Calculated properties

Fe3Co8Ni12B6 [Fm-3m], (111) surface; DFT-r2SCAN (remark: on the Co side of (111), O next to Fe, H to Co and Fe); ΔE‡_diss from H2O(g) (r²SCAN): 0.13 eV; r2SCAN activation energy for dissociation of adsorbed H2O: 0.94 eV; transition-state energy ETS for dissociative adsorption of H2O (r²SCAN): 0.13 eV
In9Sn7PTe15 [R-3m, rhombohedral], (02-21) slab; DFT-r2SCAN (remark: on the In4Sn4PTe7 side of (02−21), O next to In, H to P); ΔE‡_diss from H2O(g) (r²SCAN): 0.31 eV; r2SCAN activation energy for dissociation of adsorbed H2O: 0.71 eV; transition-state energy ETS for dissociative adsorption of H2O (r²SCAN): 0.31 eV; final-state energy for H2O dissociation onto adjacent sites (r2SCAN): 0.22 eV